We ran r2SCAN on r2SCAN+rVV10 geometries on a surface Ru atom (bonded to 9 Ru, and to Br of the adsorbate; level with the adsorbate-free surface's top heavy atom) beside intact adsorbed HBr on clean (0001) surface of ruthenium (0.99 nm⁻² coverage) (remark: at best metastable, as a reacted form is lower) and found that its initial-state Bader charge of Ru (no core hole) is 0.00 e and its Bader charge on core-ionised Ru, counting the hole's positive charge is -0.27 e.